{"formula": "monoclinic Zr4Pd3PtSnGeSi2", "sg": "#8", "xc": "r2SCAN0", "energy of mixing from Zr4Pt4SnGeSi2 and Zr4Pd4SnGeSi2 in the Pm structure [meV/atom]": 1.046}